DFT results

Formula & Theory & Remark & Standard deviation over sites beside voids of the effective correlation energy U [eV] \\
\hline
O$_2$ as a molecular interstitial in an amorphous oxide with cation composition Ga:Zn = 1:1 & HSE06 & a learned potential made the glass; not checked against measurements, and a related check on crystals missed & 0.48 \\